formula & space group & case & method & remark & result \\
\hline
LiHfPdAl & F-43m & - & vdW-DF-cx & - & effective mass of electrons 0.90 m₀ \\
MnNb2Ru & #225 & - & HSE & - & lowest zone-centre optic mode frequency (negative when imaginary) 188.8 cm-1 \\
BeCdS4Zn2 & #160 & - & HSE & - & calculated band gap 2.9 eV \\
Ag3Ti & #194 & -1% equibiaxial strain in (0001) & HSE03 & doubtful & strain energy 2.123 meV atom⁻¹; ⟨σ∥⟩ (tension positive) -1.897 GPa \\
Ag2SrTe2 & #164 & - & vdW-DF3-opt2 & - & atomic volume 29 Å^3/atom \\
Ru10SiGe & C2/m & - & r²SCAN & - & formation energy from the elements 0.0 eV per atom \\
K2Li2SnTe4 & #42 & +2.4% equibiaxial strain in (001) & GGA-PBEsol & doubtful & mean electronic dielectric constant ε∞ 6.739; static refractive index n(0) averaged over directions 2.596 \\
AsCuNa2S4 & #121 & constrained to the Na2CuSbS4 lattice & HSE & - & average nearest-neighbor distance 2.376 angstrom; As-site bond length averaged over the 4 nearest neighbours 2.197 angstrom \\
As6Ga7N & #160 & - & r²SCAN & - & formation energy from the elements -0.3 eV per atom \\
Br4CaCsRb & #107 & constrained to the CsRbCaCl4 lattice & HLE17 & - & calculated Eg^dir 5.289 eV \\
Ir6NbW & #187 & - & PET-OMat-S (machine-learned potential) & without LO-TO splitting & highest phonon wavenumber at q = 0 (without LO–TO splitting) 215 cm-1 \\
AgZr5 & #123 & - & GGA-PBEsol & - & elastic constant C33 136.4 GPa; elastic constant C44 57.75 GPa; direction-averaged Drude plasma frequency 3.783 eV; in-plane Drude plasma frequency 4.065 eV; unscreened plasma frequency along c 3.143 eV; orientation-averaged ρλ product 12.27 10⁻¹⁶ Ω m² \\
KSTl & #156 & constrained to the RbTlS lattice & GGA-PBEsol & - & calculated Eg^dir 1.582 eV \\
S2TeZn3 & #156 & -0.5% equibiaxial strain in (0001) & LDA+SOC & - & calculated band gap 0.0 eV \\
MgSe3Zn2 & #157 & - & mBJ & - & calculated band gap 3.0 eV \\
ordered W1.5Mo1.5Sn0.5Ge0.5 & #146 & - & LDA+SOC & - & near-Fermi-level density of states (DOS, window half-width ≈ 0.2 eV) 0.507 states/eV per atom \\